First-principles data

Within DFT-HSE06, Li2NiP4O12 (space group P-1, #2) (remark: the magnetic order is undecided) is found to have a net spin moment of 0.11 μB per atom.

Within DFT-r2SCAN, LaTa2NbN6 (space group C2/m, #12) is found to have a calculated band gap of 1.19 eV.